Calculated properties

| Compound | Space group | Theory | Result |
|---|---|---|---|
| YBiNi₂O₆ | #146 | r2SCAN+U | average second-order on-site IFC of Y atoms 216 N/m; average second-order on-site IFC of Bi atoms 436 N/m; average second-order on-site IFC of Ni atoms 189 N/m; average second-order on-site IFC of O atoms 179 N/m |
| La₃FeInS₇ | #173 | r2SCAN | average second-order on-site IFC of La atoms 108 N/m; average second-order on-site IFC of Fe atoms 59 N/m; average second-order on-site IFC of In atoms 178 N/m; average second-order on-site IFC of S atoms 102 N/m |